First-principles data

| Formula | Symmetry | System | Functional | Remark | Result |
|---|---|---|---|---|---|
| unsupported (0001) film of hexagonal (P-3m1) La2O3, 6 cation layers thick | - | Y-doped, 1 Y for La per 53 Å² cell, dopants in the second cation plane, bare, 2 × 2 lateral supercell, indexing cell 3.9 × 3.9 × 6.1 Å | LDA on r2SCAN+rVV10 geometries | not checked against measurements | solution energy (taking up bixbyite Y2O3 and giving off hexagonal La2O3) 0.148 eV per Y; Δ(E_vac,near − E_vac,far) on doping (faces near to and far from the dopants) 0.02 eV |
| InAs (001) (beta2(2x4) reconstruction, otherwise clean) | - | reaction Cl* + H* → HCl(g) (recombinative desorption) at a threefold atom at the trench's edge and the dimer atom that it bears (In-Cl and As-H), in-plane supercell area 2.96 nm² | r2SCAN+rVV10 | - | transition-state interatomic distance of the Cl–H bond made in the reaction 1.55 Å; TS bond length of the As–H bond that is cleaved 1.84 Å; TS bond length of the In–Cl bond that is cleaved 2.68 Å; lower bound on the TS imaginary frequency 505 cm⁻¹ |
| monoclinic ZrO2 | P21/c | Hf on Zr's site next to N on O's site, charge +2, spin 1/2, on the O site with 3 Zr at a mean 2.09 Å, about C1 symmetry, nucleus: O with 3 Zr at 2.07 to 2.17 Å, 2.63 Å from the atom with the most spin | hybrid DFT (HSE06) | - | isotropic hyperfine parameter a for ¹⁷O -4.76 MHz; ¹⁷O dipolar hyperfine coupling T (A∥ = a_iso + 2T) -4.75 MHz; ¹⁷O quadrupole coupling constant 0.63 MHz; quadrupole asymmetry parameter 0.87; local spin population from Voronoi analysis 0.029 electrons; Ns↑ − Ns↓ in the atom's PAW sphere 0.001 electrons |
| amorphous In2O3 | - | O atom (bonded to 4 In at 2.08 to 2.28 Å) (the lower in coupling of 2 such), quenched sample no. 7, free of defects | HSE06 on r2SCAN geometries | such values missed their lab check; a learned potential made the glass; the sign means little, as η is near 1 | ¹⁷O QCC (C_Q) -2.32 MHz |
| protonolysis reaction SiH2I2(g) + H2O2(g) → SiH2IOOH(g) + HI(g) | - | - | transition-state theory with Eckart tunneling on r2SCAN-D4//ωB97X-D3(BJ) | the same calculation in ωB97M-V missed its lab check on rates; part of the path wasn't followed, so the barrier may be higher | common logarithm of the high-pressure limiting rate coefficient in cm³ molecule⁻¹ s⁻¹ at 100 °C -20.1; common logarithm of the high-pressure limiting rate coefficient in cm³ molecule⁻¹ s⁻¹ at 200 °C -18.8; common logarithm of the high-pressure limiting rate coefficient in cm³ molecule⁻¹ s⁻¹ at 300 °C -17.9; common logarithm of the high-pressure limiting rate coefficient in cm³ molecule⁻¹ s⁻¹ at 400 °C -17.3 |
| SiCl4 adsorbed on Co/Si-terminated CoSi(100) precovered with 1.9 (Cp) per nm² | - | 1.56 nm² cell | RPBE//rev-vdW-DF2 | the same calculation in rev-vdW-DF2 missed its lab check on clean surfaces | Ead (negative = bound) 0.35 eV |
| amorphous In-Ga-Zn-O (In:Ga:Zn = 1:2:1) | - | O atom (bonded to 1 In and 2 Ga; 3.34 Å from the defect) at an O vacancy (charge +2; the missing O was bonded to 1 In and 3 Ga; nearest metals In at 2.0 Å, Ga at 2.3 Å, Ga at 2.3 Å, Ga at 2.6 Å and Ga at 3.4 Å) | HSE06 on r2SCAN geometries | such values missed their lab check; a learned potential made the glass; includes a lasting rearrangement of the glass | ¹⁷O QCC (C_Q) 6.81 MHz |
| NH2/hydroxylated MgO(111) with 13.1 bridging OH nm⁻² | - | molecular adsorption, coverage 1.09 nm⁻² | r2SCAN+rVV10 | - | shortest donor-H-to-acceptor distance in N-H···O hydrogen bonds from the adsorbate 2.18 Å; largest change in nitrogen-hydrogen bond length on adsorption 0.007 Å |
| gaseous GeH3(vinyl) | - | name: vinylgermane | binary-encounter-Bethe (BEB) theory on G0W0 levels//ωB97X-D3(BJ) | not checked against measurements | peak position of the electron-impact ionization cross section 65 eV |
| wurtzite AlN | - | complex formed by a Ca substitutional on Al and an O substitutional on N, charge +1, spin 1/2, about C1 symmetry, nucleus: N with 4 Al at 1.86 to 1.90 Å, 2.8 Å from the atom with the most spin | DD-PBE0 on HSE06 geometries | - | ¹⁴N Fermi contact hyperfine constant 3.88 MHz; axial part b of the ¹⁴N hyperfine interaction (A∥ = a_iso + 2b) 3.52 MHz; ¹⁴N quadrupole coupling constant e²qQ/h 0.18 MHz; local spin population from Voronoi analysis 0.061 electrons |
| gas-phase dissociation Fe(CO)4(NMe3)⁺ → Fe(CO)4 + NMe3⁺ | - | - | ωB97M-V//ωB97X-D3(BJ) | not checked against measurements; the double hybrid and the other functionals disagree; a ground state's spin is unsure | E_diss at 0 K 2.44 eV |
| amorphous ternary oxide containing gallium and zinc in a mole ratio of 2 to 1 | - | O atom (neighbours Ga at 1.83 Å (which has 4 O), Ga at 1.88 Å (5 O), Ga at 1.91 Å (4 O); 3.2 Å from the defect) at an O vacancy (charge 0; the missing O was bonded to 2 Ga and 1 Zn; nearest metals Ga at 1.5 Å, Ga at 1.6 Å, Zn at 3.3 Å, Ga at 3.3 Å and Ga at 3.5 Å) | LAK with a full core hole on r2SCAN geometries | such values missed their lab check; a learned potential made the glass | O K-edge XAS onset shift vs. the same atom in the defect-free structure -0.03 eV; O K-edge absorption centroid shift relative to the same atom without the defect 0.24 eV |
| amorphous Ga2O3 | - | O atom (neighbours Ga at 1.84 Å (which has 4 O), Ga at 1.91 Å (4 O), Ga at 2.01 Å (3 O); 2.95 Å from the defect) at an O vacancy (charge 0; the missing O was bonded to 3 Ga; nearest metals Ga at 1.4 Å, Ga at 1.5 Å, Ga at 2.3 Å, Ga at 3.3 Å and Ga at 3.3 Å), 1 eV broadening, energy scale calibrated to ZnO's measured peak | r2SCAN with a full core hole | not checked against measurements; a learned potential made the glass | X-ray absorption cross-section σ at O K-edge peak 1 of 3 1.30 Mb; O K-edge XAS peak cross-section (peak 2 of 3) 0.72 Mb; maximum cross-section of the 3rd of 3 peaks in the O K-edge absorption spectrum 0.66 Mb |
| amorphous In-Ga-Zn-O (In:Ga:Zn = 1:1:4) | - | O atom (bonded to 1 In, 2 Ga and 1 Zn at 1.86 to 2.17 Å), quenched sample no. 6, free of defects | DFT (r2SCAN) | such values missed their lab check; a learned potential made the glass | ¹⁷O QCC (C_Q) -2.30 MHz; η (EFG) 0.48 |
| Ru(0001), with a quarter layer of O in hcp hollows (2×2) | - | band of the symmetric C-H stretch of CH3 bonded to O (one mode per cell) at the reacting site after the step MeOH → OMe* + H* (MeOH dissociates at a bond to H), 1.0 nm² cell | r2SCAN+rVV10 | such values missed their lab check in r2SCAN+rVV10; the product may have lower forms | harmonic normal-mode frequency 3007 cm⁻¹; anharmonic frequency (Morse estimate) 2877 cm⁻¹; harmonic frequency with H replaced by D 2149 cm⁻¹ |
| polar orthorhombic (Pca21) Hf0.5Zr0.5O2 with Be on 3.12% of the cation sites and compensating vacancies on 1.56% of the O sites | - | (001) film at 0% biaxial strain, one quasi-random Zr16Hf15BeO63 cell, uniform polarization reversal with oxygen crossing the cation planes, through Pbcm | HSE06 on r2SCAN+rVV10 geometries | not checked against measurements | energy barrier for polarization reversal 174.8 meV per formula unit |
| m-HfO2 | - | complex formed by a Nb substitutional on Hf and a S substitutional on O, charge 0, spin 1/2, on the O site with 3 Hf at a mean 2.08 Å, about C1 symmetry, nucleus: Hf with 6 O at 2.04 to 2.34 Å and 1 S at 2.38 Å, 4.41 Å from the atom with the most spin | PBEsol on HSE06 geometries | hardly checked against measurements for such a metal; the isotropic part lacks core polarization | isotropic hyperfine coupling constant of ¹⁷⁷Hf 20.7 MHz; axial part (A∥ − A_iso)/2 of the ¹⁷⁷Hf hyperfine tensor 1.28 MHz |
| substitutional Mo on the Al site at the Σ5(210)[001] symmetric tilt grain boundary of CsCl-type RuAl | - | segregant areal density 0.84 nm^-2 | PBEsol + Landauer transport | the same calculation in r2SCAN missed its lab check on pure metals' clean boundaries; the solute hardly binds there; the solute's site lies off the boundary plane; may not be converged | ΔRA relative to the clean boundary 0.12 fΩ m²; specific resistance 1.82 fΩ m²; average probability of electron reflection 70.8 %; area-normalized Landauer conductance 0.3899 ×10¹⁵ S/m² |
| F2 on Cl-terminated Si(111), all top-layer Si dangling bonds capped by Cl | - | coverage 0.87 per nm², reacted: split into 2 × F (on Si), 1 F-F bond opened | r2SCAN+rVV10 | not checked against measurements; other products may be lower | reactive chemisorption energy, gas-phase reference (negative = exothermic) -6.22 eV |
| clean C54-TiSi2(001) | - | N atom (in C6H18N3Ti; bonded to 2 C and Ti, and to Ti of the surface; one of 2 alike) of reacted TiCp(NMe2)3 (split into C6H18N3Ti (on Si and Ti) and C5H5 (on Ti)), θ = 0.64 nm⁻² | PBEsol ΔSCF on r2SCAN+rVV10 geometries | not checked against measurements; the thin slab distorts; the surface is metastable, as it has a lower form; other products may be lower | core-level N 1s binding-energy shift (relative to N bonded to 2 C and Ti in gaseous TiCp(NMe2)3, after adding the adsorbate-free surface's work function) -0.64 eV |
| gas-phase oxygen transfer NbHCp2 + N2O → NbH(O)Cp2 + N2 | - | - | ωB97X-D3(BJ) | - | triplet-path activation entropy from the free reactants (298 K, 1 bar) -146.6 J/(mol K); vibrational zero-point energy of the triplet transition state relative to that of the isolated reactants -3.0 kJ mol⁻¹ |
| Si3H8* dissociating into SiH3SiH2SiH2* and H* on Ru/Si-terminated RuSi (CsCl type) (110) precovered with 6.2 CO per square nanometre | - | slab cell with a surface area of 0.97 nm² | harmonic transition-state theory on rev-vdW-DF2 | this method missed its lab check on clean surfaces' barriers | log10 of the reverse rate constant in s⁻¹ at 300 °C, per site at unit coverages 4.4; log10 of the reactive uptake coefficient at 300 °C, excluding site blocking by the layer -0.2 |
| the reaction Co(tmeda)Cl2* → Co(CH3N(CH3)CH2CHN(CH3)CH3)Cl2* + H* on Co(0001) | - | tmeda: tetramethylethylenediamine | rev-vdW-DF2 | this method puts whole depositions too far uphill; a bond is so stretched that an adsorbate may be little more than its pieces | ΔE_rxn (species adsorbed separately) 0.85 eV |
| Br transfer to the surface (MoO2Br2* → MoO2Br* + Br*) on the Si-terminated Mo3Si(110) slab with a preadsorbed Mo layer of 17.7 atoms nm⁻² | - | slab cell with a surface area of 1.35 nm² | harmonic transition-state theory on r2SCAN+rVV10//rev-vdW-DF2 | the same calculation in rev-vdW-DF2 missed its lab check on clean surfaces' barriers; it may split as it lands; may be too fast, as any rise to the separated fragments isn't counted | log10 of the rate constant of the forward reaction in s⁻¹ at 200 °C 11.8; log10 of the rate constant of the forward reaction in s⁻¹ at 300 °C 11.9; log10 of the rate constant of the forward reaction in s⁻¹ at 400 °C 12.0 |